Calculated properties

Compound & System & Method & Remark & Result \\
\hline
low-density SiO₂ glass & reaction Si-O + H2O → Si-OH + H-O of one molecule with one Si-O bond, for the bond with the lowest-lying transition state identified & r2SCAN+rVV10 & barely checked against measurements; the glass is a bond-switching model; probably about 0.2 eV too low, to judge by coupled cluster on molecules & activation barrier (from the molecule's lowest state beside the bond) 0.95 eV \\
amorphous InGaZnO4 (cooled at 3 K/ps) & O atom (bonded to 1 In and 2 Ga at 1.83 to 2.35 Å), defect-free, quenched sample 4 & DFT-r2SCAN & such values missed their lab check; a learned potential made the glass & quadrupole coupling C_Q of ¹⁷O 5.56 MHz; field-gradient asymmetry η 0.20 \\